[r²SCAN+rVV10] H-containing amorphous SiOCN (11 at.% H, simulated as Si40O40N18C10H14), one HCl molecule, at one cell's bottleneck, in a ring of 9 Si, 2 C, 4 N and 3 O atoms, centred 1.8 Å from the nearest atom of the undisturbed glass, closest contact H to H 1.91 Å, at the transition state (remark: the glass is a bond-switching model; for the intact gas, which may also react with the glass): Bader charge of the molecule = 0.02 e, bond length in the molecule = 1.286 Å, largest displacement of an atom of the glass = 1.46 Å, strain energy of the glass = 0.72 eV
[r²SCAN+rVV10] non-crystalline SiO2 of normal mass density from a bond-switching simulation, one N2 molecule, at the TS, bottleneck of one cell, ring = 7 Si + 7 O, d(bottleneck center–nearest atom) = 2.38 Å in the unperturbed host, guest–host d_min = 2.55 Å for N···O (remark: the glass is a bond-switching model): Bader charge of the molecule = -0.01 e, bond length in the molecule = 1.111 Å, largest displacement of an atom of the glass = 0.18 Å, strain energy of the glass = 0.15 eV
[r²SCAN+rVV10] porous organosilicate glass (SiCOH) with two methyl groups to three Si (modelled as Si27C18O45H54), one CH4 molecule, at one cell's lowest site, centred 2.82 Å from the nearest atom of the undisturbed glass, closest contact H to H 2.53 Å, at rest (remark: the glass is a bond-switching model): Bader charge of the molecule = 0.01 e, longest bond length in the molecule = 1.093 Å, largest displacement of an atom of the glass = 0.19 Å, strain energy of the glass = 0.01 eV
[r²SCAN+rVV10] phosphosilicate glass (P/Si molar ratio 0.125, simulated as Si32P4O74), one H2 molecule, transition-state structure in a ring of 9 Si, 1 P and 10 O atoms at the bottleneck of a single cell, with a closest contact of 2.24 Å (H–O), centered 2.29 Å from the nearest atom in the unperturbed amorphous network (remark: the glass is a bond-switching model): Bader charge of the molecule = 0.00 e, bond length in the molecule = 0.741 Å, largest displacement of an atom of the glass = 0.25 Å, strain energy of the glass = 0.09 eV
[r²SCAN+rVV10] borophosphosilicate glass with a 3:2:14 molar ratio of boron to phosphorus to silicon (model composition Si28B6P4O75), one NO molecule, transition state at the bottleneck of one simulation cell, in a ring of 5 Si, 1 B, 1 P and 7 O atoms, centered 1.95 Å from the nearest atom of the unperturbed glass, shortest contact N–O 2.36 Å (remark: the glass is a bond-switching model; the search can miss sites where the gas takes an electron or reacts): Bader charge of the molecule = -0.05 e, share of the free molecule's spin that stays on it = 0.97, bond length in the molecule = 1.170 Å, largest displacement of an atom of the glass = 0.56 Å, strain energy of the glass = 0.32 eV
[r²SCAN+rVV10] carbon-bridged OSG (SiCOH) with bridging CH2:O = 1:3 (model Si32C16O48H32), one H2O molecule, transition state with closest guest–host pair H···O at 1.89 Å, in one cell's bottleneck centred 1.75 Å from the nearest atom of the glass without the guest (remark: the glass is a bond-switching model): Bader charge of the molecule = 0.00 e, longest bond length in the molecule = 0.972 Å, largest displacement of an atom of the glass = 0.49 Å, strain energy of the glass = 0.11 eV
[r²SCAN+rVV10] amorphous organosilicate dielectric (SiCOH) averaging 0.33 methyl groups per silicon atom (simulated as Si30C10O55H30), one triplet O2 molecule, solute at rest in its lowest-energy site in one amorphous cell, centred 2.56 Å from the nearest atom of the solute-free host, minimum solute–host separation r(O–H) = 2.65 Å (remark: the glass is a bond-switching model; the search can miss sites where the gas takes an electron or reacts): Bader charge of the molecule = -0.01 e, share of the free molecule's spin that stays on it = 1, bond length in the molecule = 1.226 Å, largest displacement of an atom of the glass = 1.83 Å, strain energy of the glass = 0.00 eV
[r²SCAN+rVV10] fluorosilicate glass (SiOF) with 7% F (modelled as Si36F8O68), one HCl molecule, at one cell's lowest site, centred 3.23 Å from the nearest atom of the undisturbed glass, closest contact H to F 2.10 Å, at rest (remark: the glass is a bond-switching model): Bader charge of the molecule = 0.02 e, bond length in the molecule = 1.285 Å, largest displacement of an atom of the glass = 0.07 Å, strain energy of the glass = 0.02 eV
[r²SCAN+rVV10] H-containing amorphous SiBCN (8 at.% H, simulated as Si28B24N54C8H10), one H2 molecule, transition-state structure in a ring of 4 Si, 3 B and 7 N atoms at the bottleneck of a single cell, with a closest contact of 1.93 Å (H–N), centered 1.89 Å from the nearest atom in the unperturbed amorphous network (remark: the glass is a bond-switching model; for the intact gas, which may also react with the glass): Bader charge of the molecule = -0.04 e, bond length in the molecule = 0.738 Å, largest displacement of an atom of the glass = 0.41 Å, strain energy of the glass = 0.32 eV
[r²SCAN+rVV10] hydrogen-free silicon oxycarbide glass with 9 atomic percent carbon (simulated as Si42C10O64), one H2 molecule, transition-state structure in a ring of 10 Si, 1 C and 9 O atoms at the bottleneck of a single cell, with a closest contact of 2.20 Å (H–O), centered 2.33 Å from the nearest atom in the unperturbed amorphous network (remark: the glass is a bond-switching model): Bader charge of the molecule = 0.00 e, bond length in the molecule = 0.743 Å, largest displacement of an atom of the glass = 0.15 Å, strain energy of the glass = 0.04 eV